Computed values

- boron diffusion via the O-Si⁴⁺-O path at a thick, rough Si(001)/SiO2 interface strained by -2.0% (model C, charge +1, around site 25, Si-O-Si bond angles of 136° and 142°): PET-MAD (a learned potential) energy change in the hop -0.438 eV, migration barrier 2.78 eV